{"compound": "gaseous GaMe(iBu)", "system": "name: isobutyl(methyl)gallium", "method": "ωB97M-V without VV10//ωB97X-D3(BJ)", "dipole moment [D]": 0.62}
{"compound": "gaseous IrH(SiH3)Cp(CO)", "method": "ωB97X-D3(BJ)", "dipole moment [D]": 4.08}
{"compound": "gaseous CoCp(CO)(thf)", "system": "thf: tetrahydrofuran", "method": "PBE0-D3(BJ)", "remark": "a ground state's spin is unsure", "dipole moment [D]": 5.33, "orbital energy of the HOMO [eV]": -5.02, "calculated HOMO–LUMO gap [eV]": 4.40, "zero point energy [kJ/mol]": 551.3, "S°(298 K) [J/(mol K)]": 510, "harmonic frequency of the strongest IR band [cm-1]": 2078}
{"compound": "gaseous RuBr(CO)3", "system": "name: bromotricarbonylruthenium", "method": "ωB97M-V without VV10//ωB97X-D3(BJ)", "dipole moment [D]": 3.25}
{"compound": "gaseous BH2(NEt2)", "system": "name: (diethylamino)borane", "method": "ωB97M-V without VV10//ωB97X-D3(BJ)", "dipole moment [D]": 2.04}
{"compound": "gaseous Ti(NMe2)4(PMe3)", "method": "PBE0-D3(BJ)", "dipole moment [D]": 2.91, "orbital energy of the HOMO [eV]": -5.17, "calculated HOMO–LUMO gap [eV]": 4.75, "zero point energy [kJ/mol]": 1156.2, "S°(298 K) [J/(mol K)]": 742, "harmonic frequency of the strongest IR band [cm-1]": 2953}
{"compound": "gaseous SnH2(OH)2", "system": "name: dihydridodihydroxotin", "method": "ωB97M-V without VV10//ωB97X-D3(BJ)", "dipole moment [D]": 0.63}
{"compound": "gaseous Pt(SiH3)(acac)", "system": "acac: acetylacetonate", "method": "ωB97X-D3(BJ)", "remark": "a species has a lower, rearranged form", "dipole moment [D]": 2.19}
{"compound": "gaseous ZrI2", "method": "PBE0-D3(BJ)", "remark": "a ground state's spin is unsure", "dipole moment [D]": 1.21, "orbital energy of the HOMO [eV]": -5.84, "calculated HOMO–LUMO gap [eV]": 2.91, "zero point energy [kJ/mol]": 2.6, "S°(298 K) [J/(mol K)]": 346, "harmonic frequency of the strongest IR band [cm-1]": 259}
{"compound": "gaseous Ti(C2H5)F3", "method": "ωB97X-D3(BJ)", "dipole moment [D]": 2.00}
{"compound": "gaseous GaCl3(CO)", "system": "name: carbonyltrichlorogallium", "method": "ωB97M-V without VV10//ωB97X-D3(BJ)", "dipole moment [D]": 2.76}
{"compound": "gaseous InH(OEt)", "system": "name: ethoxohydridoindium", "method": "ωB97M-V without VV10//ωB97X-D3(BJ)", "dipole moment [D]": 1.70}
{"compound": "gaseous Pt(SiH2Cl)(CH3)2Cl", "method": "ωB97X-D3(BJ)", "dipole moment [D]": 4.34}
{"compound": "gaseous As(CF3)3", "method": "PBE0-D3(BJ)", "dipole moment [D]": 1.31, "orbital energy of the HOMO [eV]": -9.07, "calculated HOMO–LUMO gap [eV]": 7.85, "zero point energy [kJ/mol]": 112.9, "S°(298 K) [J/(mol K)]": 476, "harmonic frequency of the strongest IR band [cm-1]": 1119}
{"compound": "isolated neutral Zn–Ta atom pair", "system": "lowest electronic state found, positive if the Ta end is positive", "method": "scalar-relativistic r2SCAN", "dipole moment at a separation of 0.8 Å [D]": 3.76, "dipole moment at a separation of 0.9 Å [D]": 1.86, "dipole moment at a separation of 1 Å [D]": 2.17, "dipole moment at a separation of 1.1 Å [D]": 2.34, "dipole moment at a separation of 1.2 Å [D]": 2.40, "dipole moment at a separation of 1.3 Å [D]": 2.40}
{"compound": "isolated neutral B–Nb atom pair", "system": "lowest electronic state found, positive if the Nb end is positive", "method": "scalar-relativistic r2SCAN", "dipole moment at a separation of 0.9 Å [D]": 3.88, "dipole moment at a separation of 1 Å [D]": 4.34, "dipole moment at a separation of 1.1 Å [D]": 3.32, "dipole moment at a separation of 1.2 Å [D]": 4.31, "dipole moment at a separation of 1.3 Å [D]": 4.70, "dipole moment at a separation of 1.4 Å [D]": 4.82}